First-principles data

With r2SCAN+rVV10, we obtain for a Si dangling bond (backed by two Si and one Ge, a centre of the Pb family) near the interface of SiO2 layer on Si0.75Ge0.25(001) strained to match silicon in-plane (0.9 Å into the Si0.75Ge0.25 from interface 1, total charge 0, reaction: Si• + NH3 → Si-NH2 + H) (remark: one path at one site in one model; the bonds that change differ from those named; the released atom ends up bonded, not free; may include a change elsewhere in the stack; the products have a lower arrangement; not checked against measurements) a reverse activation energy of 0.53 eV.
Calculations on a Si dangling bond (backed by three Si, a centre of the Pb family) near the interface of Si4O5N2 on (001)-oriented Si (0.9 Å into the Si from interface 1, total charge 0, reaction: Si-H + HF → Si-F + H2) with HISS (remark: one path at one site in one model; not checked against measurements) yield a reverse activation energy of 2.12 eV.
Calculations on near-interface Si dangling bond (back bonds: 2 Si, 1 O) in HfSiO4 on Si(001) (0.6 Å into the Si from interface 2, the lower (001) face of Si against HfSiO4, total charge 0, reaction: Si• + H2O → Si-OH + H) with r2SCAN+rVV10 (remark: one path at one site in one model; the bonds that change differ from those named; the released atom ends up bonded, not free; the products have a lower arrangement; not checked against measurements) yield a reverse activation energy of 0.70 eV.
With r2SCAN+rVV10, we obtain for an As• defect bonded to one each of Al, Ga and In near the Al2O3/In0.5Ga0.5As(001) (As-terminated) interface (1.0 Å into the In0.5Ga0.5As from interface 2, the lower As-terminated (001) face of In0.5Ga0.5As against Al2O3, total charge 0, reaction: As-H + H2O → As-OH + H2) (remark: one path at one site in one model; an end point may not be fully relaxed; the end is hardly a minimum; more than one step, with one saddle converged; not checked against measurements) a reverse activation energy of 0.02 eV.
Calculations on the reaction Ge2H6(g) → GeH3* + GeH3* (dissociative adsorption) at the two atoms of one dimer (bare Ge and bare Ge) on (001)-(2×1) surface of Si0.5Ge0.5 strained to silicon (−2.0%), hydrogen-terminated away from the reaction site (periodic surface cell, 2.36 nm²) with RPBE//r2SCAN+rVV10 (remark: r2SCAN+rVV10 missed its lab check on barriers; one random arrangement of the alloy; other bonds change too; the product isn't quite the equation's) yield a reverse activation energy of 1.03 eV.
Calculations on V_O near the m-HfO2(001)/a-SiO2 interface (2.2 Å into the amorphous SiO2 from interface 1, total charge +1, reaction: among the atoms of Si-H-Si, a step that breaks Hf-O, Hf-O, Si-O, Si-O and Si-H and forms Si-Si and O-H) with HSE06 hybrid DFT (remark: one path at one site in one model; a more direct path may be much lower; may include a change elsewhere in the stack; the products have a lower arrangement; not checked against measurements) yield a reverse activation energy of 1.25 eV.
Calculations on the reaction Ga(CH3)3(g) → Ga(CH3)2* + CH3* (dissociative adsorption) at two atoms of one trimer (bare As and bare As) on (111)B-oriented GaAs with a clean 2×2 surface (periodic surface cell, 1.66 nm²) with RPBE//r2SCAN+rVV10 (remark: r2SCAN+rVV10 missed its lab check on barriers; other bonds change too) yield a reverse activation energy of 0.51 eV.
With rev-vdW-DF2//r2SCAN+rVV10, we obtain for the etch step (*O)Si(CH3)3 + HF(g) + NH3(g) → *OH + NH3(g) + SiF(CH3)3(g) (HF breaking the last Si-O back bond, with NH3 as the proton's relay) on single-silanol-terminated (101) surface of α-cristobalite SiO2 with a hydroxyl density of 4.9 nm⁻² (supercell cross-section 1.63 nm²) (remark: r2SCAN+rVV10 missed its lab check on barriers; a higher saddle may lie on the way; a lower path may exist; other bonds change too; the saddle covers only a later part of the step; the saddle covers only part of the step) an activation energy of the reverse reaction starting from the adsorbed products of 0.84 eV.
Calculations on the reaction Si2H6(g) + Cl* → SiH3* + SiH3Cl(g) (exchange with a surface group; the two bonds swap partners) at a surface Si atom that is rebonded to a step on chlorine-passivated silicon (001) 2×1 surface having SB steps with rebonded edge atoms (periodic surface cell, 4.73 nm²) with HSE06-D3(BJ)//r2SCAN+rVV10 with a CCSD(T) cluster correction (remark: not checked against measurements; other bonds change too; the product isn't quite the equation's) yield a reverse reaction barrier relative to the adsorbed product state of 0.73 eV.
With LC-ωPBE, we obtain for an unsaturated bond on a Si atom bonded to three other Si atoms, close to the interface of HfO2 on Si(001) (0.7 Å into the Si from interface 2, the lower (001) face of Si against HfO2, total charge 0, reaction: Si• + H2O → Si-OH + H) (remark: one path at one site in one model; the released atom ends up bonded, not free; an end point may not be fully relaxed; more than one step, with one saddle converged; the path dips below its end; not checked against measurements) a reverse activation energy of 0.68 eV.
Calculations on intact Zn–O bond near the amorphous Al2O3/amorphous InGa3Zn2O8 interface (0.5 Å into the amorphous InGa3Zn2O8 from interface 2, total charge 0, reaction: Zn-O + H2 → Zn-H + H-O) with HISS (remark: one path at one site in one model; the H2 is bound to the site; not checked against measurements) yield a reverse activation energy of 0.28 eV.
With LC-ωPBE, we obtain for an unsaturated bond on a Si atom bonded to three other Si atoms, close to the interface of Al2O3 on Si(001) (0.9 Å into the Si from interface 1, the upper (001) face of Si against Al2O3, total charge 0, reaction: Si• + H2O → Si-OH + H) (remark: one path at one site in one model; the bonds that change differ from those named; the released atom ends up bonded, not free; not checked against measurements) a reverse activation energy of 2.29 eV.
Calculations on the ligand transfer F* + AlCl(CH3)2 → Cl* + AlF(CH3)2, which hands Cl to a top Ga atom (originally bonded to 3 F and 2 O; already with 1 Cl in place of as many F) on fluorinated β-Ga2O3(010), with 11.6 F per nm² (1.37 nm² cell) with r2SCAN+rVV10 (remark: this method missed its lab check on barriers; a higher saddle may lie on the way; other bonds change too; the surface is metastable, as it has a lower form) yield an activation energy of the reverse reaction, measured from the adsorbed products of 0.34 eV.
With r2SCAN meta-GGA, we obtain for a silicon dangling bond back-bonded to three carbon atoms near the interface of SiO2 on the polar basal faces of 4H-SiC (model #3) (0.6 Å into the 4H-SiC from interface 1, the Si face, (0001), of 4H-SiC against SiO2, total charge +1, reaction: Si-H → bare Si + H in a nearby bond) (remark: one path at one site in one model; the bonds that change differ from those named; the same calculation in HSE06 missed its lab check) a reverse activation energy of 0.97 eV.
Calculations on the etch step *RuO3 + *Cl → RuO3Cl(g) (the Ru is an adatom, and takes Cl from the terrace) on Ru(0001) with a terrace Cl coverage of 4.0 nm⁻² (1.01 nm^2 surface supercell) with r2SCAN+rVV10 (remark: not checked against measurements; a higher saddle may lie on the way; a lower path may exist; a structure isn't fully relaxed; the product is barely a minimum) yield an activation energy of the reverse reaction, measured from the adsorbed products of 0.01 eV.
Calculations on the etch step ClF3(g) → ClF2 (near the surface, with no covalent bond to it) + F (on 1 B), where the ClF2 is held as an anion (ClF3 breaking its Cl-F bond) on monolayer h-BN (supercell cross-section 1.35 nm²) with HSE06-D3(BJ)//r2SCAN+rVV10 (remark: not checked against measurements; a spin crossing wasn't calculated; its electronic state is in doubt) yield a reverse activation energy of 0.28 eV.
Calculations on V_O defect in the interface region of a-Al2O3 on a-InGaZnO4 (2.4 Å into the amorphous InGaZnO4 from interface 1, total charge +2, reaction: H in the O vacancy + H on a nearby anion → the vacancy + H2) with r2SCAN meta-GGA (remark: one path at one site in one model; not checked against measurements) yield a reverse activation energy of 0.20 eV.
With r2SCAN meta-GGA, we obtain for an O vacancy near the interface of amorphous SiO2 on amorphous InGaZnO4 (model 2) (2.1 Å into the amorphous InGaZnO4 from interface 2, total charge 0, reaction: the O vacancy + H2 → 2 H on its cations) (remark: one path at one site in one model; the H2 is bound to the site; not checked against measurements) a reverse activation energy of 1.10 eV.
With ωB97M-V//r2SCAN+rVV10, we obtain for the etch step (*N)2SiF2 + NH3(g) → (*N)SiF2(NH2) + *NH (NH3 breaking the Si-N back bond; once the site has reacted with 1 HF; the site also has a dative bond to *NH2) on NH2/NH-terminated β-Si3N4(0001) (6.0 and 6.0 nm⁻², respectively) (1.50 nm^2 surface supercell) (remark: r2SCAN+rVV10 missed its lab check on barriers; other bonds change too) a reverse activation energy of 1.80 eV.
With r2SCAN+rVV10, we obtain for the reaction SiH2* → SiH* + H* (decomposition of an adsorbed fragment; the group's H moves to a surface Si atom that is bonded to its site) bridging neighbouring atoms of two dimers in one row (Si and Si) on otherwise clean Si(001)-2×1, with one P atom in the nearest like top site that isn't bonded to the site (2.36 nm² cell) (remark: this method missed its lab check on barriers; a structure isn't fully relaxed) a reverse activation energy of 0.93 eV.
With HSE06 hybrid DFT, we obtain for V_O defect in the interface region of a-Al2O3 on a-InGaZn4O7 (2.1 Å into the amorphous Al2O3 from interface 2, total charge +1, reaction: H in the O vacancy → the vacancy + H on a nearby anion) (remark: one path at one site in one model; not checked against measurements) a reverse activation energy of 1.20 eV.
Calculations on a trivalent silicon defect (neighbors: 2 Ge + 1 O) near the interface of Si-lattice-matched strained Si0.75Ge0.25(001) with a HfO2-on-SiO2 dielectric (0.4 Å into the Si0.75Ge0.25 from interface 4, the lower (001) face of Si0.75Ge0.25 against SiO2, total charge 0, reaction: among the atoms of Si-H + HCl, a step that breaks Si-H, O-H and Hf-Cl and forms Si-Cl and H-H) with r2SCAN meta-GGA (remark: one path at one site in one model; a more direct path may be much lower; the products have a lower arrangement; not checked against measurements) yield a reverse activation energy of 0.96 eV.
Calculations on a Si dangling bond (backed by three N) near the interface of SiO2 on Si3N4 (2.0 Å into the amorphous Si3N4 from interface 1, total charge 0, reaction: Si-H → bare Si + H on a nearby anion) with HSE06 hybrid DFT (remark: one path at one site in one model; the products have a lower arrangement; not checked against measurements) yield a reverse activation energy of 1.48 eV and an energy of reaction (final minus initial state) of 1.88 eV.
With rev-vdW-DF2//r2SCAN+rVV10, we obtain for the reaction In(CH3)3(g) + H* → In(CH3)2* + CH4(g) (exchange with a surface group; the molecule's C atom bonds to the surface group's H atom, and the rest of the molecule stays on the surface) at a surface Ga atom on H-covered (0001) surface of GaN (H on 3 of every 4 surface atoms, 1.05 nm² slab cell) (remark: not checked against measurements; other bonds change too; the product isn't quite the equation's) a reverse reaction barrier relative to the adsorbed product state of 1.02 eV.